Crystal  Symmetry  System  Method  Result
BaMgPdZn  R3m  Ca substituting for Mg, 1 in 8  r2SCAN  substitution energy 0.47 eV
orthorhombic ordered W$_{0.5}$Mo$_{0.5}$Te$_{2}$  Cmm2  2D form, 2L  r2SCAN+rVV10  harmonic mean of the directional hole effective masses 0.495 m_e
hexagonal Y$_{6}$AlTe$_{2}$ (yttrium aluminum telluride)  P$\bar{6}$2m  (10$\bar{1}$0) face, thickness t = 21.3 Å  r2SCAN  average DOS within approximately ±0.2 eV of the Fermi level 1.157 states/eV per atom
tetragonal Ti$_{2}$WAl intermetallic  P4/mmm  -  r2SCAN  average DOS within approximately ±0.4 eV of the Fermi level 0.603 states/eV per atom